First-principles data

At the PBEsol level, Ga4SbPAs2 (space group Pm) (1 + 1 superlattice) shows a density of 5.151 g/cm³, a mean distance to the nearest neighbour of 2.434 Å, a lattice constant a of 7.008 Å, a lattice constant b of 4.044 Å, a lattice constant c of 7.016 Å and a β of the conventional cell of 109.5 °.